DFT results

BiSb$_3$O$_6$ in Pc by DFT (LDA) (remark: doubtful: it includes the strain energy of another functional's geometry) => formation enthalpy -1.60 eV/atom
AlHfSc$_2$C in P4/mmm by DFT (r2SCAN) => basal-plane resistivity due to electron-phonon scattering at 300 K 25.35 uOhm cm, phonon-limited resistivity along the c axis at 300 K 20.37 uOhm cm, λ$_{ep}$ 0.204, electronic mean free path ℓ at 300 K 9.135 nm